DFT results

Crystal	Case	Theory	Remark	Arrhenius activation energy for reaction from the adsorbed state (400 °C) [eV]	Common logarithm of the forward reaction rate coefficient (per second, from the adsorbed state) at 400 °C	Common logarithm of the rate coefficient for the reverse process (per second) at 400 °C	log10 of the reactive uptake coefficient at 400 °C
amorphous Si3N4 with 4.3×10¹⁴ cm⁻² NH2 and 4.3×10¹⁴ cm⁻² NH	reaction [C3H4F3S]* + MoO2Cl2 → Cl* + [C3H4F3S]MoO2Cl at a full inhibitor layer of CF3C2H4SH (bound by CF3C2H4SH + NH2* → C3H4SF3* + NH3; 3.4 per nm²), supercell area 1.16 nm², p_gas = 10 Pa	transition-state theory on ωB97M-V//r2SCAN+rVV10	not checked against measurements; from a constrained structure, not a true saddle; its edge-sharing tetrahedra may be unusually reactive; one patch of a glass that a learned potential made; the slab has a lower form; the true top may be higher; with estimated vibrations	0.34	9.8	10.0	-3.5